Calculated properties

- an O vacancy with added F near the interface of amorphous Al2O3 on amorphous InGaZnO4, 2.0 Å into the amorphous Al2O3 from interface 1: HSE06 (remark: one site in one model; a lower structure may be missing; not checked against measurements) fluorine binding energy (positive when bound, relative to the free atom) for E_F at the top of the valence band of amorphous InGaZnO4 3.35 eV, binding energy E_b referenced to an isolated F atom, positive for a bound state, for the Fermi level at the middle of the amorphous InGaZnO4 band gap 4.66 eV, binding energy of F relative to a free F atom (positive if bound), Fermi level at the CBM of amorphous InGaZnO4 5.97 eV